Simulation summary

We ran DFT (PBEsol) on V2Ir3 [Immm] (at 12 GPa) (remark: without LO-TO splitting) and found that its highest Γ-point phonon frequency is 290 cm⁻¹. When CaScPt2Ga2 [P-3m1] (in the SrScPt2Ga2 lattice) is calculated with HSE06 hybrid DFT, the density of electronic states g(E) within roughly 0.2 eV on either side of the Fermi level is 0.541 states/eV per atom. When La2Ag3Ga [Cm] is calculated with r²SCAN+SOC, the density of electronic states g(E) within roughly 0.2 eV on either side of the Fermi level is 0.655 states/eV per atom. We ran DFT (PBEsol) on Cu2CdSiSSe3 [Cm] (uniaxial strain ε = -1.6% along [100]) and found that its volume is 20.9 A^3/atom. We ran DFT-LDA on Ti3Mo2Cu [P4/mmm] and found that its E_form is -0.13 eV per atom. We ran r2SCAN meta-GGA on Cd5ZnS4Se2 [Cm] and found that its E_form is -0.81 eV per atom. We ran SevenNet-l3i5 (machine-learned potential) on BeTe [P4_2/mnm] (uniaxial strain ε = -2% along [110]) and found that its strain energy is 0.899 meV/atom and its tension-positive uniaxial stress is -0.575 GPa. When Sb2Ga2PAs3 [Pmm2] is calculated with HSE06 hybrid DFT (remark: without LO-TO splitting), the highest Γ-point phonon frequency is 296 cm⁻¹. When Cs2Ag2SeTe [P4mm] (in the Cs2Na2SeTe lattice) is calculated with r2SCAN meta-GGA, the calculated direct gap Eg,dir is 1.290 eV. When CaAuP [P6_3/mmc] is calculated with DFT (PBEsol), the K0 is 78 GPa. When InAl4P4Sb [R3m] is calculated with DFT (PBEsol) (remark: without LO-TO splitting), the highest Γ-point phonon frequency is 452 cm⁻¹. When Ru2Rh4InGa5 [I4/mmm] is calculated with DFT (PBEsol), the density of electronic states g(E) within roughly 0.4 eV on either side of the Fermi level is 0.357 states/eV per atom, the Voigt–Reuss–Hill shear modulus is 84.24 GPa, the Young's modulus E in the Hill approximation is 222.8 GPa, the maximum zone-centre phonon frequency ω_max of the modelled cell is 250.8 cm⁻¹, the excess enthalpy over a mechanical mixture of P4/mmm RuRh2Ga3 and P4/mmm RuRh2In3 is 23.24 meV/atom and the Poisson's ratio (Voigt–Reuss–Hill average) is 0.322. When Ag2GeSn [P4/mmm] is calculated with r2SCAN meta-GGA, the ρλ product along [001] is 11.76 10⁻¹⁶ Ω m². When Sc3Sb2S [Immm] is calculated with PET-OMAD-S (machine-learned potential), the E_form is -1.30 eV per atom. We ran SevenNet-0 (machine-learned potential) on ZrPt2In [Fm-3m] and found that its volume is 18.5 A^3/atom. We ran DFT (PBEsol) on Ta2MoPd [Fm-3m] (in the Hf2MoPd lattice) and found that its density of electronic states g(E) within roughly 0.2 eV on either side of the Fermi level is 1.076 states/eV per atom, its average vF is 3.397 10⁵ m/s, its direction-averaged ωp is 5.391 eV and its ρ0λ averaged over transport directions is 7.040 10⁻¹⁶ Ω m².